Computed values

Crystal  Space group  Method  Result
BaMg3Ga2Ge2O10ClF  P21  DFT (r2SCAN)  density 4.38 g/cm³; energy above competing phases 20 meV/atom; cohesive energy 5.10 eV/atom
InZr  Cmcm  DFT-PBEsol  volume 22 Å³/atom
Ni$_{2}$ZrHfGe$_{2}$  P$\bar{4}$m2  DFT (r2SCAN)  volume 17 Å³/atom
Ir$_{9}$La$_{4}$B$_{2}$  P$\bar{3}$m1  r²SCAN+rVV10  bulk modulus 205 GPa